{"compound": "Sr₂ZrTiO₆ (strontium zirconium titanium oxide)", "space_group": "P4/mmm", "method": "PBE", "mean electron effective mass [m_e]": 0.61}
{"compound": "Mn₂HfSi₂ (manganese hafnium silicide)", "space_group": "Pbcm", "method": "PBE", "largest spin moment on one atom [μB]": 1.930}